Calculated properties

## Ca3SeO6 in R-3
GGA-PBEsol results
lowest optical phonon at the zone centre (negative if imaginary): 130.7 cm⁻¹

## Nb4V4Ru4Al3Ga in P-43m
PET-OMat-S (machine-learned potential) results
lowest optical phonon at the zone centre (negative if imaginary): 134.2 cm⁻¹

## LiAu4Sn in F-43m
PET-OMat-S (machine-learned potential) results
lowest optical phonon at the zone centre (negative if imaginary): -42.56 cm⁻¹

## LuGeNO2 in Imma
SevenNet-l3i5+D3(BJ) (machine-learned potential) results
lowest optical phonon at the zone centre (negative if imaginary): -100.2 cm⁻¹

## K2MgBr2Cl2 in I4/mmm
GGA-PBEsol results
lowest optical phonon at the zone centre (negative if imaginary): 55.05 cm⁻¹
mean electronic relative permittivity: 2.839
long-wavelength refractive index (mean over directions): 1.685
birefringence (extraordinary less ordinary index): 0.015

## In5P4As in R-3m
MACE-MPA-0 (machine-learned potential) results
lowest optical phonon at the zone centre (negative if imaginary): 47.09 cm⁻¹

## Sr2ZrSnO6 in C2/m
SevenNet-0 (machine-learned potential) results
lowest optical phonon at the zone centre (negative if imaginary): 74.82 cm⁻¹

## BeHg2ZnTe4 in R3m
GGA-PBEsol results
lowest optical phonon at the zone centre (negative if imaginary): 18.07 cm⁻¹